First-principles data

diamond (carbon), complex of a substitutional N dopant and a substitutional O dopant, charge 0, spin 1/2, about Cs symmetry, nucleus: C with 4 C at 1.53 to 1.55 Å, 2.33 Å from the atom with the most spin, mean of 2 alike by PBEsol on HSE06 geometries -> ¹³C isotropic hyperfine parameter a_iso 43.7 MHz, b(¹³C) (where A∥ = a + 2b) 4.07 MHz, local spin population from Voronoi analysis 0.039 electrons
4H-silicon carbide in P6₃mc, complex of a P substitutional on C and a Sc substitutional on Si, 4H polytype, charge +1, spin 1/2, on the quasi-cubic site of C and the quasi-cubic site of Si, about Cs symmetry, nucleus: C with 4 Si at 1.87 to 1.90 Å, 2.77 Å from the atom with the most spin, mean of 2 alike by HSE -> ¹³C isotropic hyperfine parameter a_iso 18.0 MHz, b(¹³C) (where A∥ = a + 2b) 7.55 MHz, local spin population from Voronoi analysis 0.068 electrons, s-projected spin magnetization within the atom's PAW sphere 0.004 electrons, local p-channel spin population (PAW-sphere projection) 0.041 electrons
wurtzite AlN in P63mc, C on N's site next to Hf on Al's site, charge -1, spin 1/2, about Cs symmetry, nucleus: C with 3 Al at 1.90 to 1.91 Å and 1 Hf at 2.05 Å, part of the defect, 2.05 Å from the atom with the most spin by DD-PBE0 on HSE06 geometries (remark: rough, as it's sensitive to the k-mesh) -> ¹³C isotropic hyperfine parameter a_iso 6.41 MHz, b(¹³C) (where A∥ = a + 2b) 1.02 MHz
monoclinic hafnium oxide in P2₁/c, complex of a C substitutional on O and a Sc substitutional on Hf, charge +1, spin 1, on the O site with 3 Hf at a mean 2.08 Å, about C1 symmetry, nucleus: C with 1 O at 1.32 Å, 1 Sc at 2.31 Å and 2 Hf at 2.45 to 2.46 Å, part of the defect and with the most spin by DD-PBE0 on HSE06 geometries (remark: the ground state is unsure) -> ¹³C isotropic hyperfine parameter a_iso 47.8 MHz, b(¹³C) (where A∥ = a + 2b) -30.7 MHz, local spin population from Voronoi analysis 1.207 electrons
h-boron nitride in P6₃/mmc, complex of a C substitutional on B and the N vacancy, at the measured lattice, charge +1, spin 1/2, about C2v symmetry, nucleus: C with 2 N at 1.32 Å, part of the defect and with the most spin by r2SCAN on HSE06 geometries (remark: in a test radical the isotropic part was over 25% off the all-electron value) -> ¹³C isotropic hyperfine parameter a_iso 633 MHz, b(¹³C) (where A∥ = a + 2b) 55.3 MHz
corundum (alumina), complex of a C substitutional on Al and a Ga substitutional on Al, charge +3, spin 1, about C1 symmetry, nucleus: C with 3 O at 1.29 to 1.30 Å, part of the defect, 2.85 Å from the atom with the most spin by DD-PBE0 on HSE06 geometries -> ¹³C isotropic hyperfine parameter a_iso -0.07 MHz, b(¹³C) (where A∥ = a + 2b) 0.56 MHz, local spin population from Voronoi analysis 0.001 electrons